Calculated properties

A Zn atom (bonded to 5 O; 3.82 Å from the defect) at an O vacancy holding one H (charge +1; as H on metal; the missing O was bonded to 2 In, 1 Ga and 1 Zn; nearest metals Ga at 1.7 Å, In at 2.4 Å, Zn at 2.6 Å, In at 2.8 Å and Zn at 3.2 Å) in amorphous InGaZnO4 was studied in DFT (r2SCAN) (remark: such values missed their lab check; a learned potential made the glass), where its quadrupole coupling C_Q of ⁶⁷Zn equals 41.1 MHz and its field-gradient asymmetry η equals 0.67.